Calculated properties

Within r2SCAN+U, V₇InO₁₈ [P-1, No. 2] is found to have an E_form of -2.31 eV/atom.
Ta6Mo2FeBe3 [P-3m1] was studied in r2SCAN, where its E_form equals 0.03 eV/atom.
Within vdW-DF3-opt2, As₃Se₂ [R-3m, No. 166] is found to have an E_form of -0.03 eV/atom.
Within r2SCAN+rVV10, ScLi₃At₆ [C2/m, No. 12] is found to have an E_form of -1.13 eV/atom.
Within r2SCAN, Mo3B2 [P4/mbm] is found to have an E_form of -0.40 eV/atom.
MgCu₂Te₂ [P-3m1, No. 164] was studied in r2SCAN, where its E_form equals -0.36 eV/atom.
Within r2SCAN, NiGe [Cmcm] is found to have an E_form of -0.08 eV/atom.
Within HSE06, NbTaTl₂O₆ [R3, No. 146] is found to have an E_form of -2.27 eV/atom.
RhCoCaO₄ [Pnma, No. 62] was studied in r2SCAN, where its E_form equals -1.77 eV/atom.
PtOsZr₂Sb₂ [I-42d, No. 122] was studied in r2SCAN, where its E_form equals -0.93 eV/atom.
Within r2SCAN+rVV10, BiYO₃ [P4/nmm, No. 129] is found to have an E_form of -2.60 eV/atom.
Cu3AuO2 [R-3m] was studied in r2SCAN+U, where its E_form equals -0.45 eV/atom.
NbTaZnO₆ [P1, No. 1] was studied in r2SCAN, where its E_form equals -2.64 eV/atom.
AlTe [P-3m1, No. 164] was studied in r2SCAN+rVV10, where its E_form equals -0.43 eV/atom.
Within r2SCAN+rVV10, AgBa₂P [Fm-3m, No. 225] is found to have an E_form of -0.79 eV/atom.
K2V4O10(TeO3) [P1] was studied in HSEsol, where its E_form equals -2.19 eV/atom.